Mo2S7TeW2 (P1), As-for-S substitution (As_S) (site 7 of 7), 1 of 14 replaced; rVV10; computed HOMO-LUMO gap: 0.000 eV
C8HfSi7 (Pm), neutral C vacancy defect (Vac_C) (site 7 of 8), 32-site supercell; DFT (PBEsol) (remark: doubtful: the moment doesn't fit the electron count, so bands are partly filled on this k-mesh); computed HOMO-LUMO gap: 0.000 eV
Hf3S4Se4Ti (P3m1), neutral Se vacancy defect (Vac_Se) (site 3 of 4), 48-site supercell; DFT (PBE); computed HOMO-LUMO gap: 0.000 eV
ordered Sn0.25Ge0.375Si0.375 (P3m1), As-for-Si substitution (As_Si) (next to 1 Ge and 3 Si), 16.7% As doping; DFT (PBEsol); computed HOMO-LUMO gap: 0.000 eV
Sn2Si7C (P1), neutral Sn vacancy (site 2 of 2), 30-atom cell; RPBE; computed HOMO-LUMO gap: 0.000 eV
Mo2S2SeTe (P3m1); DFT-LDA; computed HOMO-LUMO gap: 0.000 eV
SiGe5N8 (Pm), neutral N vacancy (site 4 of 8), 28-atom cell; DFT (PBE); computed HOMO-LUMO gap: 0.000 eV
PtS2Se2Sn (Pm), neutral Pt interstitial (Pt_i), 24-site supercell; PBE+D3(BJ); computed HOMO-LUMO gap: 0.000 eV
Al6C3N2 (R-3m); hybrid DFT (HSE06); computed HOMO-LUMO gap: 0.241 eV
ordered Mg0.125Zn0.875O (Amm2), N-for-O substitution (N_O) (site 3 of 5), 12.5% N doping; DFT (PBEsol); computed HOMO-LUMO gap: 0.000 eV
Al6GaP7 (Cm), neutral P vacancy defect (Vac_P) (site 6 of 7), 42-site supercell; r²SCAN0; computed HOMO-LUMO gap: 1.521 eV; total spin moment per cell: 1 Bohr magnetons; largest single-site spin moment (m_max): 0.150 Bohr magnetons
ordered W0.75Mo0.25O3 (Cm), N-for-O substitution (N_O) (site 6 of 7), 8.33% N doping; DFT (PBEsol) (remark: doubtful: this method may have relaxed the cell to another structure than the given one); computed HOMO-LUMO gap: 0.000 eV
Ge2Si3Sn (P3m1), Pb-for-Sn substitution (Pb_Sn) (next to 3 Ge and 1 Si), 16.7% Pb doping; DFT (PBEsol); computed HOMO-LUMO gap: 0.000 eV
In4Al2As3Sb3 (P1), neutral As vacancy (site 2 of 3), 24-atom cell; hybrid DFT (HSE06) (remark: doubtful: the step to a band edge, which was taken from another method's bands, may not hold here); computed HOMO-LUMO gap: 0.000 eV
Mg4SSeTe2 (Pm), P-for-Se substitution (P_Se), 1 of 4 replaced; PBE0; computed HOMO-LUMO gap: 0.000 eV; largest single-site spin moment (m_max): 0.146 Bohr magnetons
Ba4O10PtTi2 (Cmce), neutral Li at an interstitial site (Li_i), 34-site supercell; hybrid DFT (HSE06); computed HOMO-LUMO gap: 2.096 eV; total spin moment per cell: 1 Bohr magnetons; largest single-site spin moment (m_max): 0.575 Bohr magnetons
wurtzite AlN (P63mc), neutral N interstitial (N_i), 36-site supercell; PBE0@PBE; computed HOMO-LUMO gap: 2.449 eV; total spin moment per cell: 1 Bohr magnetons; largest single-site spin moment (m_max): 0.213 Bohr magnetons
ordered GaTe0.25Se0.75 (P3m1), S-for-Se substitution (S_Se) (site 2 of 3), 1 of 12 replaced; HSE06@PBE; computed HOMO-LUMO gap: 1.271 eV
wurtzite InN (P63mc), C-for-N substitution (C_N), 1 of 18 replaced; DFT (PBE); computed HOMO-LUMO gap: 0.000 eV
CuAu-ordered GaAs0.5Sb0.5, Si-for-As substitution (Si_As), 1 of 8 replaced; DFT (PBE); computed HOMO-LUMO gap: 0.000 eV
In8S6SeTe (Cm), Sn-for-In substitution (Sn_In) (site 2 of 6), 12.5% Sn doping; revPBE; computed HOMO-LUMO gap: 0.000 eV
AlAs4GaIn2 (R3m), neutral In vacancy defect (Vac_In) (site 2 of 2), 32-site supercell; DFT (PBEsol); computed HOMO-LUMO gap: 0.000 eV
Mo4S3Se4Te (P3m1), neutral S vacancy defect (Vac_S) (site 1 of 3), 48-site supercell; hybrid DFT (HSE06) (remark: doubtful: the step to a band edge, which was taken from another method's bands, may not hold here); computed HOMO-LUMO gap: 0.000 eV
ordered PbSe0.2Te0.8 (I4/mmm), neutral Te vacancy defect (Vac_Te) (site 1 of 2), 30-site supercell; PBEsol0 (remark: doubtful: the moment doesn't fit the electron count, so bands are partly filled on this k-mesh); computed HOMO-LUMO gap: 0.000 eV; total spin moment per cell: 0.750 Bohr magnetons; largest single-site spin moment (m_max): 0.084 Bohr magnetons
ordered Cd0.5Zn0.5O (P-4m2), neutral Zn on the Cd site (Zn_Cd), 32-site supercell; PBE+D3(BJ); computed HOMO-LUMO gap: 0.190 eV
ordered Sb2Te1.5Se1.5 (P1), neutral Se vacancy defect (Vac_Se) (site 3 of 3), 30-site supercell; DFT (PBE); computed HOMO-LUMO gap: 0.000 eV
Cd4S2SeTe (P3m1), Ga-for-Cd substitution (Ga_Cd) (next to 1 S and 3 Se), 1 of 16 replaced; DFT (PBEsol); computed HOMO-LUMO gap: 0.000 eV
ZnGeN2 (R3m), neutral Ge-on-Zn antisite, 28-atom cell; DFT (PBE); computed HOMO-LUMO gap: 0.000 eV
AsIn3Sb2 (Imm2); r²SCAN+D3(BJ); computed HOMO-LUMO gap: 0.000 eV
Zn2GeSiN4 (Pc), neutral Si interstitial, 32-atom cell; HSE06@PBE; computed HOMO-LUMO gap: 1.623 eV
CdSb2Zr (P3m1); MS2; computed HOMO-LUMO gap: 0.000 eV
AlBN2 (R3m), Si substituting for N (site 4 of 4), 1 in 16; DFT (PBE); computed HOMO-LUMO gap: 0.000 eV